* hydroxylated α-cristobalite SiO2(101) (single silanols, 4.9 OH/nm²), band of the Hf-Cl stretch of Cl bonded to Hf (the lower in wavenumber of 2 such; one mode per cell) at the reacting site after the step Si-O-H* + HfCl4 → Si-O-HfCl3* + HCl (earlier: SiCl4 binds at O-H and loses Cl as HCl, then H2O replaces the grafted group's Cl with OH, releasing HCl (three times)), 1.6 nm² per periodic cell: DFT (PBEsol) (remark: such values missed their lab check in r2SCAN+rVV10; the product may have lower forms; less sure, as it couples to atoms that were held) harmonic frequency ω 317 cm-1